## the aqueous oxidation of the Si-H bond of SiH2(SiH3)-H (a cluster model of silicon) by peracetic acid, 3 further explicit waters, etchant at 1 mol/L, an alternative to the lowest path found, one-step oxidation
LC-ωPBE-D3(BJ)/SMD//B3LYP-D4 results
remark: this method missed its lab check
overall free-energy barrier ΔG‡ (25 °C, largest climb from the reactants or any earlier minimum): 172.8 kJ/mol

## GeH₂(SiH₃)-H + H2O (aqueous Ge-H cleavage, SiGe cluster model), microsolvated by 3 additional waters, in pure water, direct adduct-free channel
DLPNO-CCSD(T)/CBS//B3LYP-D4 plus ωB97M-V/SMD solvation results
remark: this method missed its lab check; ωB97M-V's barriers for Ge and SiGe are far above those from measured etch rates
overall free-energy barrier ΔG‡ (25 °C, largest climb from the reactants or any earlier minimum): 210.8 kJ/mol
log10 of the per-bond transition state theory rate in s⁻¹ at 25 °C in pure H2O: -24.1

## the aqueous cleavage of the Ga-O bond of Ga(OH)2(H2O)-OGa(OH)2(H2O) (a cluster model of Ga2O3) by NH2OH (by its O), 3 further explicit waters, etchant at 1 mol/L, a path on which the metal first binds the new group
ωB97M-V/SMD//B3LYP-D4 results
remark: this method missed its lab check; the metal has fewer neighbors than in many solids, so may react far more easily than its film; the metal may hold too few waters; ωB97M-V's barriers on metals are below measured ones; forms with a further bridge, which can be much lower, were left out
overall free-energy barrier ΔG‡ (25 °C, largest climb from the reactants or any earlier minimum): 34.5 kJ/mol
log10(k_Eyring/s⁻¹) per bond at 25 °C with 1 mol/L etchant: 6.7

## Si-F bond cleavage in Si(SiH₃)₃-F (cluster model of halogen-etched Si) by aqueous OH⁻, with 2 extra explicit water molecules and 1 M etchant, via an associative route
LC-ωPBE-D3(BJ)/SMD//B3LYP-D4 results
remark: this method missed its lab check; rough, as its top isn't a saddle
overall free-energy barrier ΔG‡ (25 °C, largest climb from the reactants or any earlier minimum): 35.9 kJ/mol
log10(k_Eyring/s⁻¹) per bond at 25 °C with 1 mol/L etchant: 6.5

## reaction SiF₃-OSi(OH)₃ + HO₂⁻ (aq, Si-O cleavage, anion O-O bond kept, SiO₂ cluster model), with 3 extra explicit water molecules and 1 M etchant, via an associative route
LC-ωPBE-D3(BJ)/SMD//B3LYP-D4 results
remark: this method missed its lab check
effective activation Gibbs energy at 25 °C (maximum rise above the lowest preceding minimum, reactants and off-path minima included): 55.4 kJ/mol
log10(k_Eyring/s⁻¹) per bond at 25 °C with 1 mol/L etchant: 3.1

## aqueous Si(OH)₃-CH(SiH₃)₂ + HF reaction (Si-C cleavage, SiC or SiCO cluster model), with 3 extra explicit water molecules and 1 M etchant, via an associative route
PBE0-D3(BJ)/SMD//B3LYP-D4 results
remark: this method missed its lab check
overall free-energy barrier ΔG‡ (25 °C, largest climb from the reactants or any earlier minimum): 129.2 kJ/mol
log10(k_Eyring/s⁻¹) per bond at 25 °C with 1 mol/L etchant: -9.8

## Si-H cleavage reaction between the OH⁻ anion and SiGe in aqueous media (cluster model: Si(GeH₃)₂(OH)-H), with 3 extra explicit water molecules and 1 M etchant, via an associative route
ωB97M-V/SMD//B3LYP-D4 results
remark: this method missed its lab check
overall free-energy barrier ΔG‡ (25 °C, largest climb from the reactants or any earlier minimum): 57.9 kJ/mol
log10(k_Eyring/s⁻¹) per bond at 25 °C with 1 mol/L etchant: 2.7
log10 of the bimolecular Eyring rate constant per bond (L mol⁻¹ s⁻¹, 25 °C, dilute limit): 5.3

## the aqueous cleavage of the Y-O bond of Y(OH)2(H2O)-OSi(OH)3 (a cluster model of a silicate of Y) by acid hydrolysis with H3O⁺, 3 further explicit waters, etchant at 1 mol/L, hydrolysis
PBE0-D3(BJ)/SMD//B3LYP-D4 results
remark: this method missed its lab check; the metal has fewer neighbors than in many solids, so may react far more easily than its film; the metal may hold too few waters; ωB97M-V's barriers on metals are below measured ones; forms with a further bridge, which can be much lower, were left out
overall free-energy barrier ΔG‡ (25 °C, largest climb from the reactants or any earlier minimum): 34.4 kJ/mol
log10(k_Eyring/s⁻¹) per bond at 25 °C with 1 mol/L etchant: 6.8

## OH⁻ attack on a Si(NH₂)₃-N(CH₃)SiH₃ cluster representing SiCN with Si–N bond rupture in aqueous medium, with 3 extra explicit water molecules and 1 M etchant, via an associative route
LC-ωPBE-D3(BJ)/SMD//B3LYP-D4 results
remark: this method missed its lab check; ωB97M-V's Si-N barriers are far below those from measured etch rates
overall free-energy barrier ΔG‡ (25 °C, largest climb from the reactants or any earlier minimum): 70.7 kJ/mol
log10(k_Eyring/s⁻¹) per bond at 25 °C with 1 mol/L etchant: 0.4

## aqueous In(OH)F(H₂O)-OIn(OH)₂(H₂O) + F⁻ reaction (In–O cleavage, In₂O₃ cluster model), microsolvated by 3 extra waters, 1 mol/L etchant, metal binds the entering ligand first
ωB97M-V/SMD//B3LYP-D4 results
remark: this method missed its lab check; rough, as its top isn't a saddle; the metal has fewer neighbors than in many solids, so may react far more easily than its film; the metal may hold too few waters; ωB97M-V's barriers on metals are below measured ones; forms with a further bridge, which can be much lower, were left out
overall free-energy barrier ΔG‡ (25 °C, largest climb from the reactants or any earlier minimum): 38.4 kJ/mol
log10(k_Eyring/s⁻¹) per bond at 25 °C with 1 mol/L etchant: 6.1

## HF-induced splitting of Si(OH)₃-OSi(OH)₃ (SiO₂ model cluster) at its Si–O bond with H₃O⁺ as co-reactant under aqueous conditions, extra explicit H2O: 3, etchant: 1 mol/L, preassociated, mechanism: associative
PBE0-D3(BJ)/SMD//B3LYP-D4 results
remark: this method missed its lab check
overall free-energy barrier ΔG‡ (25 °C, largest climb from the reactants or any earlier minimum): 58.3 kJ/mol
log10 of the pseudo-first-order Eyring rate constant per bond in s⁻¹ at 25 °C and 1 mol/L preassociated etchant: 2.6

## oxidation of GeH(SiH₃)F-H (a cluster analogue of SiGe) at its Ge-H bond by ethaneperoxoic acid in aqueous media, stepwise oxidation mechanism, 3 additional explicit waters, etchant concentration 1 mol/L
ωB97M-V/SMD//B3LYP-D4 results
remark: this method missed its lab check; B3LYP-D4 and ωB97M-V disagree, so the saddle may be misplaced; probably too high, as this functional overestimates saddles with a long O-O bond; ωB97M-V's barriers for Ge and SiGe are far above those from measured etch rates
overall free-energy barrier ΔG‡ (25 °C, largest climb from the reactants or any earlier minimum): 130.1 kJ/mol
log10(k_Eyring/s⁻¹) per bond at 25 °C with 1 mol/L etchant: -10.0
log10 of the bimolecular Eyring rate constant per bond (L mol⁻¹ s⁻¹, 25 °C, dilute limit): -10.0